Task: estimate the optB86b-vdW result for rhombohedral ZrFe$_{6}$Ge$_{4}$ [R$\bar{3}$m] (remark: not the ground state; doubtful: it includes the strain energy of another functional's geometry).
Answer: ΔE$_{f}$ -0.2 eV/atom

Q: What does PET-OMat-S (machine-learned potential) give for the (100) surface of tetragonal Ni$_{2}$CoMoSi$_{5}$ [I$\bar{4}$m2] (7.5 Å film)?
A: The surface energy per unit area is 1.6 J m⁻².

Q: What does r2SCAN give for the (10-10) surface of Sr2RuGa3 [P63/mmc] (5.0 Å film)?
A: The surface energy per unit area is 0.7 J m⁻².

Task: estimate the PBEsol+SOC result for the (100) surface of monoclinic Ni$_{3}$Pt$_{5}$Co$_{2}$ [C2/m] (4.1 Å film).
Answer: magnetic moment 0.8 μ_B/atom

Q: What does HSE06 give for orthorhombic ZnRuLaSrBa$_{2}$O$_{8}$ [Amm2]?
A: The crystal density is 6.416 g/cm³, the average distance from each atom to its closest neighbor is 2.137 Å, the cell length a is 5.636 Å, the lattice parameter b is 5.613 Å, the lattice parameter c is 13.02 Å and the mean shortest distance from Sr to any other atom is 2.660 Å.

Task: estimate the MACE-MPA-0 (machine-learned potential) result for a substitutional Cd impurity at the Ga site (site 2 of 2) in monoclinic Ga$_{3}$InAs$_{2}$Sb$_{2}$ [C2] (1 in 12).
Answer: substitution energy E$_{sub}$ 0.3 eV

Q: What does BLYP give for tetragonal Pd$_{8}$Ti [I4/mmm] (remark: doubtful: it includes the strain energy of another functional's geometry)?
A: The ΔE$_{f}$ is -0.3 eV/atom.

Q: What does HSE06 give for a neutral In vacancy defect (5-fold site) in tetragonal In$_{3}$MgBa [I4mm] (25-atom cell, from the pure elements) (remark: doubtful: it includes the strain energy of another functional's geometry)?
A: The defect formation enthalpy ΔH$_{f}$ is 1.5 eV.